Calculated properties

According to r2SCAN+rVV10, an unsupported (111) nanosheet comprising 5 cationic layers of orthorhombic Pbcn-Hf0.5Zr0.5O2 (indexed on a 4.9 × 5.7 × 5.2 Å cell, Hf and Zr in alternate planes, at +1.5% biaxial strain, bare) (remark: not checked against measurements) has a mean bond length of O bound to 2 cations (at the face with the lower vacuum level) of 1.98 Å, a mean Bader charge of O bound to 2 cations (at the face with the lower vacuum level) of -1.26 e, a mean bond length of O bound to 3 cations (at the face with the lower vacuum level) of 2.15 Å and a mean Bader charge of O bound to 3 cations (at the face with the lower vacuum level) of -1.36 e.
According to r2SCAN+rVV10, a substrate-free ZrO2 film 4 cation layers thick, cut parallel to the (100) plane of the antipolar Pbca crystal (indexed on a 10.1 × 5.3 × 5.1 Å cell, bare) (remark: not checked against measurements) has a mean bond length of O bound to 2 cations (at the surface) of 1.99 Å, a mean Bader charge of O bound to 2 cations (at the surface) of -1.23 e, a mean bond length of O bound to 4 cations (at the surface) of 2.23 Å and a mean Bader charge of O bound to 4 cations (at the surface) of -1.37 e.
According to r2SCAN+rVV10, an unsupported (110) nanosheet comprising 2 cationic layers of orthorhombic Pbcn-HfO2 (indexed on a 4.9 × 5.7 × 5.2 Å cell, bare) (remark: not checked against measurements) has a mean bond length of O bound to 2 cations (at the surface) of 1.97 Å, a mean Bader charge of O bound to 2 cations (at the surface) of -1.24 e, a mean bond length of O bound to 3 cations (at the surface) of 2.08 Å and a mean Bader charge of O bound to 3 cations (at the surface) of -1.34 e.